Simulation summary

bare W(110) surface, surface W atom (bonded to 10 W, and to C of the adsorbate; level with the adsorbate-free surface's top heavy atom) beside reacted SiMe2(NMe2)2 (split into C5H15N2Si (on W) and CH3 (on W)), adsorption density 0.88 nm⁻² | r2SCAN ΔSCF on r2SCAN+rVV10 geometries (remark: its lab check passed, but had no case like this; other products may be lower) | BE(W 4f7/2) relative to the Fermi edge with single-line experimental calibration: 31.18 eV | W 4f7/2 BE shift from the substrate signal: -0.21 eV | W 4f7/2 CLS in the initial-state approximation, relative to the substrate peak: -0.10 eV | final-state relaxation term in BE(W 4f7/2) − BE(substrate W 4f7/2): -0.11 eV